Calculated properties

compound  symmetry  measured  method  result
CaSe  P6_3/mmc  CaSe (Fm-3m): refractive index 2.245 (at 656 nm); CaSe (rock-salt, Fm-3m): electronic permittivity 5.1  r²SCAN  mean clamped-ion dielectric constant 4.060; polarization-averaged long-wavelength refractive index 2.015; ne − no 0.160
Mg3Au2Ag  P4/mmm  -  r²SCAN  resistivity ρ at 300 K 6 uOhm cm